Calculated properties

We ran r2SCAN meta-GGA on Mn<sub>4</sub>GeSi (P4mm) and found that its magnetization M is 0.00 Bohr magnetons per atom.
We ran r2SCAN meta-GGA on La<sub>3</sub>As<sub>2</sub>Se (Immm) and found that its computed band gap is 0.00 eV.
We ran r2SCAN meta-GGA on the (110) surface of MgIn2S4 (I-42m) (remark: perhaps lowered by a distortion) and found that its specific surface energy is 0.54 J m-2.
We ran r2SCAN meta-GGA on niobium dioxide (NbO<sub>2</sub>) (P2<sub>1</sub>/c) and found that its theoretical density is 5.90 g/cm³, its energy relative to the most stable decomposition products is -22 meV/atom and its cohesive energy E<sub>c</sub> is 6.83 eV atom⁻¹. Experimentally, NbO2 (I41/a) has a density of 5.9 g/cm³ (X-ray). Experimentally, NbO2 (tetragonal, I41/a) has a cohesive energy of 6.9272 eV per atom (0 K).